polar Pca2₁ ZrO2 containing Zn on 3.12% of cation sites together with compensating O-site vacancies on 1.56% of O sites, (111) film, 0% biaxial strain, Zr31ZnO63 SQS cell, homogeneous polarization switching via Pbcm with O crossing the cation planes
functional: GGA-PBEsol
remark: not checked against measurements
ferroelectric switching barrier: 129.5 meV per formula unit
relative energy of the reversed state (initial state = 0, dopants not redistributed): 0.0 meV per formula unit
P_s along c (ΔP/2): 65.9 μC/cm²